Simulation summary

At the HSE level, C5H5BClNO2 (P21/c) shows a calculated minimum vertical gap between the valence and conduction bands of 4.96 eV and a calculated SOC-corrected band gap of 4.92 eV.